DFT results

IrCo6Ni5 (space group Immm), (001) surface, 15.7 Å film | LDA | work function φ 4.6 eV
CoHfSi₂(001) (space group Cmcm), 3.9 Å thick | HSEsol | work function φ 4.7 eV
Ta3Ru (space group Fm-3m), (110) surface, 4.5 Å film | r²SCAN | work function φ 4.4 eV
bcc elemental chromium(311), 11.5 Å thick | GGA-PBEsol | work function φ 4.2 eV; vs experiment: Cr (Im-3m): work function 4.6 eV (clean surface)
Rh₇Ir₂(112̄0) (space group P3̄1m), 9.3 Å thick | r²SCAN | work function φ 4.9 eV
HfYSb(001) (space group P4/nmm), 8.1 Å thick | r²SCAN | work function φ 2.1 eV
Sn₂Ca₂AsP, film, in (110) orientation,, approximately 12 Å thick, with Ba on the outermost Ca sites | LDA | work function φ 3.1 eV
dizirconium carbide (Zr₂C) (space group R3̄m), (112̄0) surface plane, 6.6 Å thick | HSE | work function φ 3.0 eV
CuZr₄Mg(101) (space group P4/mmm), 12.1 Å thick | r²SCAN | work function φ 3.3 eV
AgPt₂(112̄0) (space group P3̄m1), 12.4 Å thick | r2SCAN+SOC | work function φ 4.8 eV
TaHf₂Mg₃N₆(100) (space group C2/m), 6.6 Å thick | r²SCAN | work function φ 2.1 eV
InZnBa(010) (space group C2/m), 10.0 Å thick | LDA | work function φ 2.6 eV
YCu4Zn2 (space group I4/mmm), (100) surface, 9.5 Å film | r²SCAN | work function φ 4.2 eV
Al₃PtY₃Ge₂(101̄0) (space group P6̄2m), 12.0 Å thick | HISS+SOC | work function φ 3.1 eV
AlZr₂Si₂, film, in (100) orientation,, ~8 Å thick, indexed on the ordered crystal's axes, outermost Al replaced by Sn | N12-SX (remark: doubtful) | work function φ 4.1 eV
NbMo2Pt (space group Ama2), (110) surface, 4.1 Å film | GGA-PBEsol | work function φ 4.4 eV